DFT results

crystal; space group; case; theory; valence band maximum below the vacuum level [eV]
InCaBr3; Cmcm, No. 63; (010) slab; r²SCAN; 6.05
PbZrO4; P2/c; (010) surface; r²SCAN+rVV10; 7.29
aluminium vanadate; P-1, No. 2; (01-1) slab; r²SCAN; 7.24
Li2ZnSnS4; Pc; (010) surface; r²SCAN; 6.50
AlGa3N4; Pmn2_1, No. 31; (010) slab; r²SCAN; 5.91
CsSbO3; R-3; (0001) surface; r²SCAN+rVV10; 3.84
Ta2Cd4O9; P-3c1, No. 165; (0001) slab; r²SCAN; 5.74
GaHg2AgSe4; I-42m, No. 121; (001) slab; r²SCAN; 5.47
SrCa2AlN3; P21/c; (100) surface; r²SCAN; 2.03
LiGe2N3; Cmc2_1, No. 36; (110) slab; r²SCAN; 5.88
ZnSrPF; P4/nmm, No. 129; (102) slab; r²SCAN; 3.65
CuIn2AsTe2; Imm2; (010) surface; r²SCAN+rVV10; 4.43
InZnGeAs3; Cm, No. 8; (010) slab; r²SCAN; 5.09
SnGa2MgN4; Pmn2_1, No. 31; (110) slab; r²SCAN+rVV10; 5.45
NaSrTa2O6F; Imma; (100) surface; r²SCAN; 6.38
langasite-type BTGS; -; (10-10) slab; r²SCAN; 5.67
Al2MgSiN4; Pmn2_1, No. 31; (010) slab; r²SCAN+rVV10; 5.07
AgNaO; I4/mmm, No. 139; (110) slab; r²SCAN; 4.05
AgIn3As2Te2; P-4m2; (001) surface; r²SCAN+rVV10; 5.53
In5Y3O12; Ia-3d, No. 230; (110) slab; r²SCAN; 5.47
Ba2SiTe4; P2_1/m, No. 11; (10-1) slab; r²SCAN+rVV10; 4.16
GaAuZnSe3; Cm, No. 8; (010) slab; r²SCAN+rVV10; 5.61
NbZrO4; C2/m, No. 12; (010) slab; r²SCAN; 3.75
LaSbS3; P2_1/c, No. 14; (100) slab; r²SCAN+rVV10; 5.15